Computed values

Compound  Symmetry  Case  Theory  Remark  Result
Sc$_2$VN$_3$  P-3m1  -  RPBE  -  N(E) within ~0.2 eV of E$_F$ 0.271 states/eV per atom
TiS  -  (10-10)-oriented film, around 8 angstroms thick, outermost sulfur swapped out for tellurium  DFT (r2SCAN)  -  N(E) within ~0.2 eV of E$_F$ 0.626 states/eV per atom; degree of spin polarisation around E$_F$ 47.92 %; largest local magnetic moment (spin contribution) 0.740 μ_B
NbB  -  (001) film, about 8 Å thick, with Ta for the outermost Nb  DFT-PBEsol  -  N(E) within ~0.2 eV of E$_F$ 0.268 states/eV per atom
BaCu  P6$_3$/mmc  (10-10) surface, 3.9 Å slab  PBE+D3(BJ)  doubtful  N(E) within ~0.2 eV of E$_F$ 0.886 states/eV per atom
HfTa$_2$Nb$_2$C$_5$  Cm  (0 1 0) surface, 8.9 Å slab  DFT (r2SCAN)  doubtful  N(E) within ~0.2 eV of E$_F$ 0.295 states/eV per atom
TiVSi$_4$  Amm2  (0 1 0) surface, 5.2 Å slab  DFT-PBE  -  N(E) within ~0.2 eV of E$_F$ 0.749 states/eV per atom
FeCo$_3$  C2/c  (0 0 1) surface, 8.1 Å slab  AM05  -  N(E) within ~0.2 eV of E$_F$ 1.109 states/eV per atom; degree of spin polarisation around E$_F$ -59.24 %; largest local magnetic moment (spin contribution) 2.704 μ_B
TiVCo2Si2  P21/m  (010) surface, 5.5 Å film  DFT-PBE  -  N(E) within ~0.2 eV of E$_F$ 1.316 states/eV per atom